Calculations on orthorhombic MnFeCrS<sub>4</sub> (#74) (transition: Curie) with r2SCAN fit to orders, Monte Carlo yield a Curie temperature from energy mapping of 907 K.
Calculations on cubic ordered Cd<sub>0.5</sub>Zn<sub>0.5</sub>Cr<sub>2</sub>Se<sub>4</sub> (#216) with r2SCAN fit to orders, Monte Carlo yield a Curie temperature from energy mapping of 115 K.
Calculations on trigonal Ac<sub>2</sub>NiMnO<sub>6</sub> (#164) with r2SCAN+U fit to orders, Monte Carlo yield a Curie temperature from energy mapping of 225 K.
Calculations on rhombohedral Rb<sub>3</sub>Cr<sub>4</sub>F<sub>12</sub> (#166) with r2SCAN+U fit to orders, Monte Carlo yield a Curie temperature from energy mapping of 108 K.